First-principles data

C54-TiSi<sub>2</sub>(111) slab with one W atom substituted at the Ti site 4.7 Å below its Si-terminated surface, lattice constants ordered a < b < c; BEEF-vdW on rescaled rev-vdW-DF2 geometries (remark: the same calculation in rev-vdW-DF2 missed its lab check on pure metals; the clean surface is partly reconstructed); substitution energy (W taken from solid W, Ti returned to solid Ti) 0.73 eV
I substituting for one Ir atom 2.2 Å beneath the stepped Ir(211) surface; BEEF-vdW on rescaled rev-vdW-DF2 geometries (remark: the same calculation in rev-vdW-DF2 missed its lab check on pure metals; metastable, as a structure with a displaced host atom lies over 1 eV lower); substitution energy (I taken from gaseous HI minus ½ H2, Ir returned to solid Ir) 3.92 eV; segregation energy (from the like site 4.6 Å deep, negative if this site is favored) -0.62 eV
Ge_Mo defect 1.2 Å beneath the Si-terminated hexagonal MoSi<sub>2</sub>(10-11) surface, Ge displaced from the lattice site after relaxation; BEEF-vdW on rescaled rev-vdW-DF2 geometries (remark: the same calculation in rev-vdW-DF2 missed its lab check on pure metals); substitution energy (Ge taken from solid Ge, Mo returned to solid Mo) 2.20 eV; segregation energy (from the like site 4.6 Å deep, negative if this site is favored) -2.55 eV
In substituting for one Rh atom 0.7 Å beneath the stepped Rh(211) surface; RPBE on rescaled rev-vdW-DF2 geometries (remark: the same calculation in rev-vdW-DF2 missed its lab check on pure metals); substitution energy (In taken from gaseous InH3 minus 3/2 H2, Rh returned to solid Rh) -3.22 eV; segregation energy (from the like site 4.5 Å deep, negative if this site is favored) -1.47 eV
Mo in place of one Ru atom in the top plane of the Ru(10-10) surface; rev-vdW-DF2 (remark: this method missed its lab check on pure metals); substitution energy (Mo taken from solid Mo, Ru returned to solid Ru) -0.34 eV; segregation energy (from the like site 4.6 Å deep, negative if this site is favored) -0.07 eV